Task: estimate the r2SCAN meta-GGA result for Ta3Al (Cmcm).
Answer: atomic volume 17.3 Å^3/atom

Task: estimate the r2SCAN+U result for GeVO4 (Cmmm).
Answer: atomic volume 9.6 Å^3/atom